Calculated properties

C₂Nb₅ in C2/c, #15, (001)-oriented surface by r2SCAN (remark: on (001), with the saddle 0.95 eV below the gas) -> DFT-r2SCAN reaction barrier for H₂O dissociation starting from the free molecule and clean surface 0.00 eV
ordered Hf₀.₂₅Zr₀.₇₅ in P6₃/mmc, #194, (0001)-oriented surface by r2SCAN (remark: on (0001), with the saddle 0.72 eV below the gas) -> DFT-r2SCAN reaction barrier for H₂O dissociation starting from the free molecule and clean surface 0.00 eV
C₂GaHf₄ in R3̄m, #166, (0001)-oriented surface by the study of a molecule's splitting in DFT (r2SCAN, on a path from the gas that only a learned potential relaxed) (remark: on (0001)) -> DFT-r2SCAN reaction barrier for H₂O dissociation starting from the free molecule and clean surface 0.00 eV
PtZnZr in Cmcm, #63, (130)-oriented surface by r2SCAN (remark: on (130), with the saddle 0.85 eV below the gas) -> DFT-r2SCAN reaction barrier for H₂O dissociation starting from the free molecule and clean surface 0.00 eV
MgAgSb in F-43m, (100) surface by r2SCAN (remark: on (100), O next to Mg, H to Mg and Sb) -> DFT-r2SCAN reaction barrier for H₂O dissociation starting from the free molecule and clean surface 0.01 eV, r2SCAN activation energy for dissociation of adsorbed H₂O 0.82 eV, r²SCAN transition state energy for dissociative chemisorption of H₂O 0.01 eV
PPt₈Si₂ in C2/m, #12, (201)-oriented surface by r2SCAN (remark: on (201), next to Pt) -> DFT-r2SCAN reaction barrier for H₂O dissociation starting from the free molecule and clean surface 0.31 eV, r2SCAN activation energy for dissociation of adsorbed H₂O 0.96 eV, r²SCAN transition state energy for dissociative chemisorption of H₂O 0.306 eV, DFT-r2SCAN energy of side-by-side H₂O dissociation products -0.40 eV
Ti4VC5 in I4/mmm, (001) surface by r2SCAN (remark: on the first side of (001), O next to Ti, H to C and Ti) -> DFT-r2SCAN reaction barrier for H₂O dissociation starting from the free molecule and clean surface 0.04 eV, r2SCAN activation energy for dissociation of adsorbed H₂O 0.59 eV, r²SCAN transition state energy for dissociative chemisorption of H₂O 0.04 eV
LuNi5 in P6/mmm, (10-10) surface by r2SCAN (remark: on the LuNi side of (10−10), with the saddle 0.78 eV below the gas) -> DFT-r2SCAN reaction barrier for H₂O dissociation starting from the free molecule and clean surface 0.00 eV
CaLa2Sb2 in I4/mmm, (001) surface by r2SCAN (remark: on the La side of (001), with the saddle 0.15 eV below the gas) -> DFT-r2SCAN reaction barrier for H₂O dissociation starting from the free molecule and clean surface 0.00 eV
vysotskite (PdS) in P42/m, (121) surface by r2SCAN (remark: on (121), with the saddle 0.01 eV below the gas) -> DFT-r2SCAN reaction barrier for H₂O dissociation starting from the free molecule and clean surface 0.00 eV
Hf₃MgN₄ in Cmmm, #65, (100)-oriented surface by r2SCAN (remark: on the MgHfN2 side of (100), with the saddle 0.62 eV below the gas) -> DFT-r2SCAN reaction barrier for H₂O dissociation starting from the free molecule and clean surface 0.00 eV
Ca₂Fe₂Ni₁₅ in R3̄m, #166, (101̄1)-oriented surface by r2SCAN (remark: on (10−11), with the saddle 0.56 eV below the gas) -> DFT-r2SCAN reaction barrier for H₂O dissociation starting from the free molecule and clean surface 0.00 eV
Cu₂HfSn in Fm3̄m, #225, (110)-oriented surface by r2SCAN (remark: on (110), with the saddle 0.58 eV below the gas) -> DFT-r2SCAN reaction barrier for H₂O dissociation starting from the free molecule and clean surface 0.00 eV
NTi₃Zn in Cmcm, #63, (010)-oriented surface by r2SCAN (remark: on (010), with the saddle 0.85 eV below the gas) -> DFT-r2SCAN reaction barrier for H₂O dissociation starting from the free molecule and clean surface 0.00 eV
B2 GdZn, (110)-oriented surface by r2SCAN (remark: on (110), with the saddle 0.53 eV below the gas) -> DFT-r2SCAN reaction barrier for H₂O dissociation starting from the free molecule and clean surface 0.00 eV
Cu₂Ga₃Hf₂ in I4/mmm, #139, (110)-oriented surface by r2SCAN (remark: on (110), with the saddle 0.52 eV below the gas) -> DFT-r2SCAN reaction barrier for H₂O dissociation starting from the free molecule and clean surface 0.00 eV
orthorhombic AlNbTi₂, (110)-oriented surface by r2SCAN (remark: on (110), with the saddle 0.75 eV below the gas) -> DFT-r2SCAN reaction barrier for H₂O dissociation starting from the free molecule and clean surface 0.00 eV
LaN₂Ti in P4/nmm, #129, (001)-oriented surface by the study of a molecule's splitting in DFT (r2SCAN, on a path from the gas that only a learned potential relaxed) (remark: on (001)) -> DFT-r2SCAN reaction barrier for H₂O dissociation starting from the free molecule and clean surface 0.00 eV
Y3AsS2 in Immm, (103) surface by r2SCAN (remark: on (103), with the saddle 0.03 eV below the gas) -> DFT-r2SCAN reaction barrier for H₂O dissociation starting from the free molecule and clean surface 0.00 eV
Zr4BN2 in C2/m, (31-1) surface by r2SCAN (remark: on (31−1), with the saddle 0.58 eV below the gas) -> DFT-r2SCAN reaction barrier for H₂O dissociation starting from the free molecule and clean surface 0.00 eV
Ta3Al in Cmcm, (110) surface by r2SCAN (remark: on (110), with the saddle 0.67 eV below the gas) -> DFT-r2SCAN reaction barrier for H₂O dissociation starting from the free molecule and clean surface 0.00 eV
AlFe₂Tm in P6₃/mmc, #194, (0001)-oriented surface by r2SCAN (remark: on (0001), with the saddle 0.73 eV below the gas) -> DFT-r2SCAN reaction barrier for H₂O dissociation starting from the free molecule and clean surface 0.00 eV
ScHf2Sb in Cmcm, (100) surface by the study of a molecule's splitting in DFT (r2SCAN, on a path from the gas that only a learned potential relaxed) (remark: on (100)) -> DFT-r2SCAN reaction barrier for H₂O dissociation starting from the free molecule and clean surface 0.00 eV
CNb₃ in Pmmn, #59, (100)-oriented surface by r2SCAN (remark: on (100), with the saddle 0.80 eV below the gas) -> DFT-r2SCAN reaction barrier for H₂O dissociation starting from the free molecule and clean surface 0.00 eV